Relaxed structures from a DFT study of these cases:
- a 2-atom Nb cluster on TiN(111), with a full layer of NH in the places of the next N
- a single Nb adatom on TiN(111), with a full layer of NH in the places of the next N
- a 3-atom Nb cluster on TiN(111), with a full layer of NH in the places of the next N
- a 4-atom Nb cluster on TiN(111), with a full layer of NH in the places of the next N
- a 5-atom Nb cluster on TiN(111), with a full layer of NH in the places of the next N
- a 6-atom Nb cluster on TiN(111), with a full layer of NH in the places of the next N

They can include metastable forms and reference structures, such as a clean host or a free molecule. Learned potentials proposed many of the starting structures, and made any amorphous part.

A slab (H12N48Nb6O12Ti48), relaxed in r2SCAN+rVV10 with the first 48 atoms held:
126
Lattice="10.3475 0 0 -5.1737 8.9612 0 0 0 28.9" pbc="T T F"
O 1.725 0 2
O 6.898 0 2
O -0.862 1.494 2
O 4.311 1.494 2
O 1.725 2.987 2
O 6.898 2.987 2
O -0.862 4.481 2
O 4.311 4.481 2
O -3.449 5.974 2
O 1.725 5.974 2
O -0.862 7.468 2
O 4.311 7.468 2
Ti 3.449 0 2.95
Ti 8.623 0 2.95
Ti 0.862 1.494 2.95
Ti 6.036 1.494 2.95
Ti -1.725 2.987 2.95
Ti 3.449 2.987 2.95
Ti 0.862 4.481 2.95
Ti 6.036 4.481 2.95
Ti -1.725 5.974 2.95
Ti 3.449 5.974 2.95
Ti -4.312 7.468 2.95
Ti 0.862 7.468 2.95
N 0 0 4.17
N 5.174 0 4.17
N 2.587 1.494 4.17
N 7.761 1.494 4.17
N 0 2.987 4.17
N 5.174 2.987 4.17
N -2.587 4.481 4.17
N 2.587 4.481 4.17
N 0 5.974 4.17
N 5.174 5.974 4.17
N -2.587 7.468 4.17
N 2.587 7.468 4.17
Ti 1.725 0 5.389
Ti 6.898 0 5.389
Ti -0.862 1.494 5.389
Ti 4.311 1.494 5.389
Ti 1.725 2.987 5.389
Ti 6.898 2.987 5.389
Ti -0.862 4.481 5.389
Ti 4.311 4.481 5.389
Ti -3.449 5.974 5.389
Ti 1.725 5.974 5.389
Ti -0.862 7.468 5.389
Ti 4.311 7.468 5.389
N 0.856 1.495 6.609
N 6.036 1.498 6.608
N 3.448 2.984 6.611
N 8.611 2.999 6.612
N 0.866 4.479 6.607
N 6.025 4.484 6.618
N -1.727 5.976 6.611
N 3.456 5.965 6.62
N 0.879 7.464 6.611
N 6.034 7.467 6.625
N -1.719 8.957 6.609
N 3.452 8.96 6.612
Ti -0.004 0.013 7.848
Ti 2.575 1.474 7.831
Ti 7.762 1.488 7.813
Ti -0.02 3.003 7.831
Ti 5.171 2.985 7.843
Ti 2.584 4.471 7.846
Ti 0.003 5.973 7.806
Ti -2.577 7.472 7.84
Ti 0.028 8.955 7.826
Ti 7.725 4.508 7.861
Ti 5.171 5.971 7.87
Ti 2.63 7.457 7.861
N 6.913 0.001 9.039
N 4.314 1.48 9.029
N 9.47 1.506 9.044
N 1.709 2.981 9.031
N -0.869 4.491 9.033
N -0.844 7.463 9.029
N 1.721 -0.001 9.072
N 6.879 3.002 9.057
N 4.308 4.465 9.076
N 1.749 5.967 9.051
N 6.88 5.99 9.08
N 4.333 7.464 9.075
Ti 3.5 0.023 10.24
Ti 8.586 0.029 10.233
Ti 0.854 1.555 10.246
Ti 3.428 2.956 10.239
Ti 8.606 2.987 10.245
Ti -1.68 5.954 10.213
Ti -4.294 7.489 10.19
Ti 0.869 7.452 10.241
Ti 6.038 1.487 10.266
Ti 0.85 4.478 10.261
Ti 3.463 5.907 10.343
Ti 5.969 4.471 10.377
N 0.014 5.971 11.348
N 7.747 1.513 11.358
N 5.145 2.897 11.358
N -0.027 3.008 11.359
N 2.522 4.413 11.353
N 0.024 8.949 11.35
N 2.573 1.463 11.453
N -2.586 4.514 11.496
N -2.384 7.471 11.518
N 2.573 7.472 11.501
N -0.096 0.195 11.613
N 4.915 5.478 11.968
H 9.789 0.953 12.143
H -1.509 7.423 12.08
H 2.848 1.986 12.297
H -2.152 4.029 12.292
H 1.949 7.547 12.315
H 5.174 0.049 12.369
H 7.663 1.502 12.373
H 5.133 2.829 12.373
H 0.059 3.036 12.375
H 2.448 4.388 12.367
H 0.011 5.901 12.365
H 4.466 4.802 12.605
Nb -3.495 6.102 12.645
Nb 4.43 7.405 12.551
Nb -3.457 8.865 12.783
Nb -2.592 6.993 15.016
Nb 5.366 7.595 14.994
Nb 2.01 0.352 15.26

A slab (H12N48Nb6O12Ti48), relaxed in r2SCAN+rVV10 with the first 48 atoms held:
126
Lattice="10.3475 0 0 -5.1737 8.9612 0 0 0 28.9" pbc="T T F"
O 1.725 0 2
O 6.898 0 2
O -0.862 1.494 2
O 4.311 1.494 2
O 1.725 2.987 2
O 6.898 2.987 2
O -0.862 4.481 2
O 4.311 4.481 2
O -3.449 5.974 2
O 1.725 5.974 2
O -0.862 7.468 2
O 4.311 7.468 2
Ti 3.449 0 2.95
Ti 8.623 0 2.95
Ti 0.862 1.494 2.95
Ti 6.036 1.494 2.95
Ti -1.725 2.987 2.95
Ti 3.449 2.987 2.95
Ti 0.862 4.481 2.95
Ti 6.036 4.481 2.95
Ti -1.725 5.974 2.95
Ti 3.449 5.974 2.95
Ti -4.312 7.468 2.95
Ti 0.862 7.468 2.95
N 0 0 4.17
N 5.174 0 4.17
N 2.587 1.494 4.17
N 7.761 1.494 4.17
N 0 2.987 4.17
N 5.174 2.987 4.17
N -2.587 4.481 4.17
N 2.587 4.481 4.17
N 0 5.974 4.17
N 5.174 5.974 4.17
N -2.587 7.468 4.17
N 2.587 7.468 4.17
Ti 1.725 0 5.389
Ti 6.898 0 5.389
Ti -0.862 1.494 5.389
Ti 4.311 1.494 5.389
Ti 1.725 2.987 5.389
Ti 6.898 2.987 5.389
Ti -0.862 4.481 5.389
Ti 4.311 4.481 5.389
Ti -3.449 5.974 5.389
Ti 1.725 5.974 5.389
Ti -0.862 7.468 5.389
Ti 4.311 7.468 5.389
N 3.45 -0.001 6.617
N 8.617 -0.001 6.614
N 0.859 1.5 6.617
N 6.037 1.492 6.616
N -1.724 2.985 6.624
N 3.457 2.99 6.618
N 0.865 4.483 6.623
N 6.035 4.478 6.617
N -1.727 5.979 6.618
N 3.442 5.98 6.614
N -4.318 7.478 6.615
N 0.859 7.47 6.62
Ti 10.324 0.029 7.847
Ti 2.585 1.501 7.823
Ti 7.758 1.484 7.843
Ti -2.587 4.498 7.842
Ti 0.001 5.984 7.837
Ti 5.176 5.979 7.817
Ti -2.606 7.481 7.831
Ti -0.009 8.956 7.846
Ti 0.012 2.99 7.852
Ti 5.193 2.974 7.868
Ti 2.602 4.478 7.853
Ti 2.576 7.478 7.853
N 1.73 0.012 9.046
N 4.326 1.498 9.043
N 1.741 2.996 9.044
N 4.328 4.492 9.031
N 6.885 5.979 9.05
N 4.307 7.473 9.045
N -0.854 1.516 9.072
N 6.902 2.973 9.074
N -0.871 4.478 9.055
N 1.718 5.962 9.056
N -0.883 7.45 9.075
N 1.703 8.941 9.068
Ti 3.481 0.033 10.214
Ti 8.631 0.008 10.246
Ti 0.897 1.464 10.244
Ti 3.506 2.997 10.202
Ti 8.554 2.952 10.212
Ti 6.003 4.479 10.247
Ti -1.724 5.925 10.241
Ti 3.459 6.001 10.219
Ti 5.982 7.488 10.239
Ti 6.031 1.429 10.31
Ti 0.839 4.493 10.265
Ti 0.897 7.426 10.317
N -0.009 0.041 11.386
N -2.568 4.467 11.401
N 2.607 7.463 11.383
N 2.646 1.491 11.498
N 7.751 1.503 11.543
N 5.254 2.974 11.497
N 2.625 4.463 11.542
N -0.005 5.932 11.511
N 5.136 6.014 11.457
N -0.015 8.903 11.522
N -2.653 7.602 11.577
H -3.212 8.352 12.012
H 3.2 1.044 12.243
H 2.662 5.259 12.189
H 8.158 0.934 12.293
H 4.624 3.093 12.297
H 4.61 5.986 12.338
H 5.488 0.368 12.396
H 2.617 7.522 12.401
H 5.085 8.947 12.401
Nb 1.688 2.982 12.518
Nb -0.794 4.335 12.717
Nb -3.376 5.864 12.705
Nb 7.078 3.165 12.795
Nb -0.931 7.191 12.764
N 0.454 3.268 13.991
H 6.589 4.613 14.201
H -0.562 7.16 14.65
Nb -1.854 5.596 14.687
H 0.279 2.923 14.928

A slab (H12N48Nb6O12Ti48), relaxed in r2SCAN+rVV10 with the first 48 atoms held:
126
Lattice="10.3475 0 0 -5.1737 8.9612 0 0 0 28.9" pbc="T T F"
O 1.725 0 2
O 6.898 0 2
O -0.862 1.494 2
O 4.311 1.494 2
O 1.725 2.987 2
O 6.898 2.987 2
O -0.862 4.481 2
O 4.311 4.481 2
O -3.449 5.974 2
O 1.725 5.974 2
O -0.862 7.468 2
O 4.311 7.468 2
Ti 3.449 0 2.95
Ti 8.623 0 2.95
Ti 0.862 1.494 2.95
Ti 6.036 1.494 2.95
Ti -1.725 2.987 2.95
Ti 3.449 2.987 2.95
Ti 0.862 4.481 2.95
Ti 6.036 4.481 2.95
Ti -1.725 5.974 2.95
Ti 3.449 5.974 2.95
Ti -4.312 7.468 2.95
Ti 0.862 7.468 2.95
N 0 0 4.17
N 5.174 0 4.17
N 2.587 1.494 4.17
N 7.761 1.494 4.17
N 0 2.987 4.17
N 5.174 2.987 4.17
N -2.587 4.481 4.17
N 2.587 4.481 4.17
N 0 5.974 4.17
N 5.174 5.974 4.17
N -2.587 7.468 4.17
N 2.587 7.468 4.17
Ti 1.725 0 5.389
Ti 6.898 0 5.389
Ti -0.862 1.494 5.389
Ti 4.311 1.494 5.389
Ti 1.725 2.987 5.389
Ti 6.898 2.987 5.389
Ti -0.862 4.481 5.389
Ti 4.311 4.481 5.389
Ti -3.449 5.974 5.389
Ti 1.725 5.974 5.389
Ti -0.862 7.468 5.389
Ti 4.311 7.468 5.389
N 3.451 0.003 6.621
N 0.857 1.504 6.612
N 6.037 1.498 6.612
N -1.721 2.985 6.612
N 3.453 2.99 6.612
N 0.863 4.476 6.613
N 6.03 4.471 6.612
N -1.723 5.972 6.621
N 3.445 5.976 6.612
N 0.874 7.468 6.612
N 6.033 7.468 6.621
N 3.445 8.96 6.612
Ti 5.19 0.008 7.814
Ti 10.333 0.011 7.814
Ti 2.585 1.512 7.814
Ti 7.761 1.494 7.815
Ti 2.587 4.481 7.815
Ti 7.759 4.463 7.814
Ti 0.016 5.967 7.814
Ti 5.159 5.964 7.814
Ti -2.587 7.468 7.8
Ti -0.011 3.006 7.864
Ti 5.163 2.968 7.864
Ti 2.609 7.468 7.864
N 1.721 0.006 9.023
N 6.895 5.969 9.023
N -0.856 7.468 9.023
N -0.858 1.511 9.054
N 4.302 1.478 9.052
N 1.708 2.992 9.054
N 6.882 2.983 9.054
N -0.871 4.497 9.052
N 4.316 4.464 9.054
N 1.737 5.987 9.054
N 4.33 7.468 9.052
N 1.737 8.949 9.054
Ti 3.467 0.031 10.229
Ti -1.707 5.944 10.229
Ti 6.001 7.468 10.229
Ti 8.655 0.057 10.266
Ti 6.069 1.437 10.266
Ti 0.879 1.465 10.31
Ti 3.384 2.988 10.266
Ti 8.557 2.987 10.266
Ti 0.896 4.537 10.266
Ti 6.053 4.51 10.31
Ti 3.482 5.918 10.266
Ti 0.829 7.468 10.31
N 7.761 1.494 11.381
N 2.587 4.481 11.381
N -2.587 7.468 11.447
N 0.009 0.064 11.482
N 2.527 1.518 11.482
N 5.122 2.897 11.491
N -0.052 3.078 11.491
N 7.701 4.456 11.482
N 5.182 5.911 11.482
N 0.051 6.014 11.482
N 2.691 7.468 11.491
N 0.051 8.922 11.482
H 0.249 2.553 12.326
H 5.424 3.421 12.326
H 2.086 7.468 12.326
H 7.761 1.494 12.398
H 2.587 4.481 12.398
Nb 4.212 1.321 12.586
Nb -0.962 4.654 12.587
Nb 4.512 7.468 12.587
Nb -3.437 5.995 12.72
Nb -0.886 7.468 12.72
Nb -3.437 8.941 12.72
H 2.773 1.117 13.947
H -2.401 4.858 13.947
H -0.423 6.002 13.949
H 5.408 6.326 13.948
H -2.587 7.468 13.902
H -4.939 8.61 13.948
H -0.424 8.934 13.949

A slab (H12N48Nb6O12Ti48, net moment 0.5 μB), relaxed in RPBE with the first 48 atoms held:
126
Lattice="10.3475 0 0 -5.1737 8.9612 0 0 0 28.9" pbc="T T F"
O 1.725 0 2
O 6.898 0 2
O -0.862 1.494 2
O 4.311 1.494 2
O 1.725 2.987 2
O 6.898 2.987 2
O -0.862 4.481 2
O 4.311 4.481 2
O -3.449 5.974 2
O 1.725 5.974 2
O -0.862 7.468 2
O 4.311 7.468 2
Ti 3.449 0 2.95
Ti 8.623 0 2.95
Ti 0.862 1.494 2.95
Ti 6.036 1.494 2.95
Ti -1.725 2.987 2.95
Ti 3.449 2.987 2.95
Ti 0.862 4.481 2.95
Ti 6.036 4.481 2.95
Ti -1.725 5.974 2.95
Ti 3.449 5.974 2.95
Ti -4.312 7.468 2.95
Ti 0.862 7.468 2.95
N 0 0 4.17
N 5.174 0 4.17
N 2.587 1.494 4.17
N 7.761 1.494 4.17
N 0 2.987 4.17
N 5.174 2.987 4.17
N -2.587 4.481 4.17
N 2.587 4.481 4.17
N 0 5.974 4.17
N 5.174 5.974 4.17
N -2.587 7.468 4.17
N 2.587 7.468 4.17
Ti 1.725 0 5.389
Ti 6.898 0 5.389
Ti -0.862 1.494 5.389
Ti 4.311 1.494 5.389
Ti 1.725 2.987 5.389
Ti 6.898 2.987 5.389
Ti -0.862 4.481 5.389
Ti 4.311 4.481 5.389
Ti -3.449 5.974 5.389
Ti 1.725 5.974 5.389
Ti -0.862 7.468 5.389
Ti 4.311 7.468 5.389
N 0.866 1.503 6.649
N 6.036 1.492 6.644
N -1.716 2.997 6.645
N 6.028 4.475 6.644
N 0.87 7.463 6.645
N 3.459 8.959 6.642
N 3.44 2.986 6.656
N 0.868 4.487 6.651
N -1.727 5.97 6.65
N 3.448 5.974 6.652
N 6.033 7.462 6.654
N -1.728 8.955 6.65
Ti 0.019 0.009 7.881
Ti 2.584 1.466 7.904
Ti 7.788 1.493 7.865
Ti 0.005 3.014 7.906
Ti 5.164 2.982 7.873
Ti 2.582 4.501 7.914
Ti 7.734 4.473 7.89
Ti 5.168 5.949 7.91
Ti -0.008 5.981 7.891
Ti -2.594 7.448 7.907
Ti 2.602 7.481 7.899
Ti 0.011 8.951 7.891
N 6.889 -0.001 9.11
N -0.832 1.502 9.107
N 4.293 1.483 9.145
N 1.735 2.986 9.134
N 6.906 3.007 9.101
N -0.825 4.497 9.133
N 4.303 4.465 9.129
N 1.726 5.982 9.139
N 6.883 5.967 9.134
N 4.3 7.437 9.132
N -0.873 7.489 9.128
N -3.456 8.94 9.15
Ti 6.091 1.544 10.234
Ti 8.591 0.031 10.297
Ti -1.703 3.004 10.325
Ti 3.438 2.972 10.323
Ti -1.708 5.953 10.284
Ti 5.958 7.458 10.323
Ti 0.842 1.466 10.376
Ti 6.056 4.502 10.362
Ti 0.852 7.439 10.353
Ti -1.745 8.96 10.382
Ti 0.937 4.53 10.46
Ti 3.39 5.935 10.467
N 7.759 1.499 11.471
N -2.578 4.497 11.489
N 2.577 7.567 11.485
N 2.617 1.452 11.565
N -0.011 3.006 11.636
N -0.051 6.058 11.559
N 5.155 8.952 11.587
N 5.137 5.973 11.684
N 0.064 8.926 11.654
N 5.304 2.879 11.792
N -2.595 7.405 11.788
H 6.189 0.378 11.896
H -3.134 6.546 12.021
N 2.324 4.978 12.114
H 6.187 2.838 12.339
H -0.292 5.539 12.42
H 4.498 8.954 12.38
H 7.791 1.491 12.501
H -0.594 2.835 12.477
H -2.482 4.468 12.511
H 5.382 6.512 12.543
H 2.789 7.595 12.494
Nb 1.845 2.967 12.642
Nb 4.216 4.339 12.694
H 1.956 5.728 12.756
Nb 1.753 0.092 13.021
Nb 4.138 1.123 13.087
Nb 0.36 7.646 13.354
Nb -1.856 7.392 13.925
H 3.444 2.946 13.966

A slab (H12N48Nb6O12Ti48, net moment 0.5 μB), relaxed in PBEsol with the first 48 atoms held:
126
Lattice="10.3475 0 0 -5.1737 8.9612 0 0 0 28.9" pbc="T T F"
O 1.725 0 2
O 6.898 0 2
O -0.862 1.494 2
O 4.311 1.494 2
O 1.725 2.987 2
O 6.898 2.987 2
O -0.862 4.481 2
O 4.311 4.481 2
O -3.449 5.974 2
O 1.725 5.974 2
O -0.862 7.468 2
O 4.311 7.468 2
Ti 3.449 0 2.95
Ti 8.623 0 2.95
Ti 0.862 1.494 2.95
Ti 6.036 1.494 2.95
Ti -1.725 2.987 2.95
Ti 3.449 2.987 2.95
Ti 0.862 4.481 2.95
Ti 6.036 4.481 2.95
Ti -1.725 5.974 2.95
Ti 3.449 5.974 2.95
Ti -4.312 7.468 2.95
Ti 0.862 7.468 2.95
N 0 0 4.17
N 5.174 0 4.17
N 2.587 1.494 4.17
N 7.761 1.494 4.17
N 0 2.987 4.17
N 5.174 2.987 4.17
N -2.587 4.481 4.17
N 2.587 4.481 4.17
N 0 5.974 4.17
N 5.174 5.974 4.17
N -2.587 7.468 4.17
N 2.587 7.468 4.17
Ti 1.725 0 5.389
Ti 6.898 0 5.389
Ti -0.862 1.494 5.389
Ti 4.311 1.494 5.389
Ti 1.725 2.987 5.389
Ti 6.898 2.987 5.389
Ti -0.862 4.481 5.389
Ti 4.311 4.481 5.389
Ti -3.449 5.974 5.389
Ti 1.725 5.974 5.389
Ti -0.862 7.468 5.389
Ti 4.311 7.468 5.389
N 0.862 1.503 6.605
N 6.037 1.495 6.598
N -1.716 2.996 6.602
N 3.441 2.986 6.608
N 0.868 4.484 6.607
N 6.031 4.479 6.601
N -1.728 5.972 6.602
N 3.451 5.974 6.605
N 0.871 7.464 6.598
N 6.033 7.463 6.61
N -1.73 8.957 6.605
N 3.458 8.959 6.598
Ti 0.012 0.006 7.811
Ti 2.579 1.474 7.821
Ti 7.789 1.492 7.794
Ti 0.004 3.013 7.837
Ti 5.167 2.988 7.799
Ti 2.585 4.497 7.831
Ti 7.745 4.476 7.819
Ti -0.008 5.983 7.807
Ti 5.167 5.95 7.84
Ti -2.594 7.454 7.833
Ti 2.604 7.478 7.822
Ti 0.01 8.955 7.804
N 6.896 0 8.998
N -0.835 1.502 9.01
N 4.295 1.478 9.032
N 1.734 2.991 9.027
N 6.91 3.009 8.996
N -0.827 4.497 9.029
N 4.301 4.468 9.023
N 1.728 5.982 9.019
N 6.881 5.968 9.027
N 4.297 7.44 9.03
N -0.869 7.486 9.012
N -3.452 8.94 9.046
Ti 6.088 1.534 10.099
Ti -1.721 5.95 10.14
Ti 8.6 0.027 10.175
Ti 0.844 1.463 10.241
Ti -1.703 3.002 10.202
Ti 3.45 2.965 10.179
Ti 6.052 4.496 10.227
Ti 5.959 7.45 10.197
Ti 0.859 7.456 10.184
Ti -1.738 8.953 10.242
Ti 0.923 4.535 10.289
Ti 3.394 5.954 10.306
N 7.752 1.499 11.328
N -2.582 4.503 11.34
N 2.607 1.464 11.379
N -0.057 6.066 11.419
N 2.552 7.563 11.361
N 5.148 8.948 11.435
N 5.303 0.008 11.452
N -0.009 3.014 11.453
N 5.136 5.976 11.507
N 5.302 2.892 11.593
N -2.604 7.402 11.587
H 6.296 0.387 11.689
N 2.336 4.951 11.871
H -3.095 6.51 11.862
H 6.212 2.842 12.116
H -0.364 5.405 12.158
H 4.495 8.96 12.243
H -0.547 2.814 12.328
H 7.789 1.491 12.363
Nb 1.849 2.975 12.445
H -2.492 4.478 12.37
H 5.392 6.49 12.387
H 2.856 7.549 12.355
Nb 4.206 4.337 12.492
H 1.974 5.701 12.542
Nb 1.75 0.091 12.766
Nb 4.164 1.189 12.773
Nb 0.426 7.558 12.974
Nb -1.788 7.487 13.628
H 3.445 2.925 13.711

A slab (H12N48Nb6O12Ti48), relaxed in RPBE with the first 48 atoms held:
126
Lattice="10.3475 0 0 -5.1737 8.9612 0 0 0 28.9" pbc="T T F"
O 1.725 0 2
O 6.898 0 2
O -0.862 1.494 2
O 4.311 1.494 2
O 1.725 2.987 2
O 6.898 2.987 2
O -0.862 4.481 2
O 4.311 4.481 2
O -3.449 5.974 2
O 1.725 5.974 2
O -0.862 7.468 2
O 4.311 7.468 2
Ti 3.449 0 2.95
Ti 8.623 0 2.95
Ti 0.862 1.494 2.95
Ti 6.036 1.494 2.95
Ti -1.725 2.987 2.95
Ti 3.449 2.987 2.95
Ti 0.862 4.481 2.95
Ti 6.036 4.481 2.95
Ti -1.725 5.974 2.95
Ti 3.449 5.974 2.95
Ti -4.312 7.468 2.95
Ti 0.862 7.468 2.95
N 0 0 4.17
N 5.174 0 4.17
N 2.587 1.494 4.17
N 7.761 1.494 4.17
N 0 2.987 4.17
N 5.174 2.987 4.17
N -2.587 4.481 4.17
N 2.587 4.481 4.17
N 0 5.974 4.17
N 5.174 5.974 4.17
N -2.587 7.468 4.17
N 2.587 7.468 4.17
Ti 1.725 0 5.389
Ti 6.898 0 5.389
Ti -0.862 1.494 5.389
Ti 4.311 1.494 5.389
Ti 1.725 2.987 5.389
Ti 6.898 2.987 5.389
Ti -0.862 4.481 5.389
Ti 4.311 4.481 5.389
Ti -3.449 5.974 5.389
Ti 1.725 5.974 5.389
Ti -0.862 7.468 5.389
Ti 4.311 7.468 5.389
N 8.627 0.001 6.645
N 0.856 1.494 6.642
N 6.036 1.497 6.641
N 3.445 2.981 6.645
N 8.611 2.999 6.645
N 0.865 4.478 6.64
N 6.026 4.482 6.648
N -1.726 5.978 6.643
N 0.881 7.465 6.644
N -1.719 8.958 6.641
N 3.455 5.965 6.651
N -4.312 7.468 6.657
Ti -0.004 0.015 7.907
Ti 2.568 1.464 7.898
Ti 7.762 1.489 7.868
Ti -0.019 3 7.884
Ti 5.169 2.986 7.895
Ti 2.585 4.471 7.896
Ti 7.726 4.514 7.917
Ti 0.007 5.974 7.859
Ti 5.171 5.967 7.917
Ti -2.571 7.474 7.894
Ti 2.638 7.461 7.919
Ti 0.025 8.955 7.877
N 6.921 0 9.113
N 4.311 1.476 9.102
N 9.471 1.505 9.123
N 1.706 2.976 9.105
N 6.877 3.007 9.127
N -0.872 4.496 9.105
N 4.307 4.465 9.149
N 1.754 5.969 9.121
N -0.845 7.464 9.107
N 4.338 7.462 9.148
N 6.879 5.991 9.152
N -3.457 8.952 9.153
Ti 3.493 0.018 10.35
Ti 8.598 0.031 10.348
Ti 6.036 1.488 10.346
Ti 3.425 2.956 10.325
Ti 8.608 2.986 10.328
Ti 0.849 4.477 10.341
Ti -1.686 5.957 10.32
Ti -4.294 7.473 10.26
Ti 0.866 7.456 10.324
Ti 0.845 1.547 10.361
Ti 3.46 5.91 10.433
Ti 5.97 4.466 10.471
N 7.735 1.523 11.471
N 5.145 2.899 11.473
N -0.029 3.024 11.473
N 2.523 4.417 11.466
N 0.024 5.97 11.461
N 0.033 8.955 11.465
N 2.573 1.469 11.599
N -2.587 4.516 11.634
N 2.571 7.471 11.638
N -2.342 7.475 11.704
N -0.132 0.262 11.841
N 4.917 5.495 12.108
H -1.457 7.396 12.252
H 9.727 1 12.381
H 2.859 2.016 12.428
H -2.159 3.992 12.413
H 1.919 7.525 12.438
H 5.194 0.054 12.487
H 7.638 1.518 12.489
H 5.132 2.821 12.492
H 0.045 3.057 12.494
H 2.439 4.389 12.483
H 0.03 5.889 12.482
H 4.459 4.817 12.745
Nb 4.411 7.421 12.696
Nb -3.489 6.095 12.788
Nb -3.457 8.874 12.909
Nb -2.583 6.973 15.215
Nb 5.378 7.579 15.204
Nb 2.003 0.366 15.45

A slab (H12N48Nb6O12Ti48), relaxed in PBEsol with the first 48 atoms held:
126
Lattice="10.3475 0 0 -5.1737 8.9612 0 0 0 28.9" pbc="T T F"
O 1.725 0 2
O 6.898 0 2
O -0.862 1.494 2
O 4.311 1.494 2
O 1.725 2.987 2
O 6.898 2.987 2
O -0.862 4.481 2
O 4.311 4.481 2
O -3.449 5.974 2
O 1.725 5.974 2
O -0.862 7.468 2
O 4.311 7.468 2
Ti 3.449 0 2.95
Ti 8.623 0 2.95
Ti 0.862 1.494 2.95
Ti 6.036 1.494 2.95
Ti -1.725 2.987 2.95
Ti 3.449 2.987 2.95
Ti 0.862 4.481 2.95
Ti 6.036 4.481 2.95
Ti -1.725 5.974 2.95
Ti 3.449 5.974 2.95
Ti -4.312 7.468 2.95
Ti 0.862 7.468 2.95
N 0 0 4.17
N 5.174 0 4.17
N 2.587 1.494 4.17
N 7.761 1.494 4.17
N 0 2.987 4.17
N 5.174 2.987 4.17
N -2.587 4.481 4.17
N 2.587 4.481 4.17
N 0 5.974 4.17
N 5.174 5.974 4.17
N -2.587 7.468 4.17
N 2.587 7.468 4.17
Ti 1.725 0 5.389
Ti 6.898 0 5.389
Ti -0.862 1.494 5.389
Ti 4.311 1.494 5.389
Ti 1.725 2.987 5.389
Ti 6.898 2.987 5.389
Ti -0.862 4.481 5.389
Ti 4.311 4.481 5.389
Ti -3.449 5.974 5.389
Ti 1.725 5.974 5.389
Ti -0.862 7.468 5.389
Ti 4.311 7.468 5.389
N 8.625 0.001 6.6
N 0.856 1.495 6.597
N 6.035 1.498 6.596
N 3.446 2.982 6.599
N 8.611 2.998 6.6
N 0.866 4.479 6.596
N 6.026 4.484 6.605
N -1.725 5.976 6.598
N 3.455 5.966 6.607
N 0.879 7.465 6.599
N 6.034 7.468 6.61
N -1.719 8.958 6.597
Ti -0.008 0.014 7.824
Ti 2.573 1.47 7.818
Ti 7.758 1.494 7.798
Ti -0.018 3.002 7.81
Ti 5.169 2.986 7.819
Ti 2.585 4.47 7.822
Ti 7.728 4.509 7.84
Ti 0.011 5.973 7.791
Ti 5.17 5.969 7.843
Ti -2.572 7.47 7.813
Ti 2.631 7.46 7.841
Ti 0.026 8.956 7.806
N 6.913 0 9.009
N 4.314 1.479 9
N 9.469 1.508 9.013
N 1.708 2.981 9.001
N 6.878 3.001 9.026
N -0.869 4.49 9.002
N 4.307 4.463 9.041
N 1.748 5.965 9.02
N 6.878 5.993 9.046
N -0.843 7.465 8.997
N 4.337 7.463 9.041
N -3.453 8.96 9.035
Ti -4.287 7.495 10.127
Ti 3.499 0.015 10.205
Ti 8.588 0.03 10.195
Ti 6.036 1.484 10.22
Ti 0.848 1.552 10.209
Ti 3.427 2.955 10.198
Ti 8.61 2.986 10.203
Ti 0.848 4.476 10.216
Ti -1.68 5.959 10.172
Ti 0.866 7.455 10.2
Ti 5.979 4.453 10.314
Ti 3.445 5.905 10.28
N 7.747 1.514 11.318
N 5.147 2.906 11.319
N -0.028 3.01 11.323
N 2.529 4.419 11.313
N 0.013 5.971 11.309
N 0.025 8.951 11.315
N 2.575 1.471 11.415
N -2.587 4.512 11.453
N -2.357 7.47 11.496
N 2.572 7.468 11.459
N -0.118 0.227 11.598
N 4.925 5.507 11.876
H 9.724 0.99 12.111
H -1.477 7.38 12.079
H -2.131 4.018 12.245
H 5.15 0.046 12.342
H 7.648 1.5 12.339
H 2.849 1.99 12.278
H 5.14 2.845 12.343
H 0.071 3.023 12.347
H 2.451 4.405 12.337
H -0.007 5.897 12.335
H 1.921 7.534 12.266
H 4.461 4.82 12.511
Nb 4.425 7.415 12.471
Nb -3.493 6.096 12.559
Nb -3.462 8.871 12.656
Nb -2.578 6.987 14.899
Nb 5.401 7.569 14.897
Nb 1.994 0.349 15.136
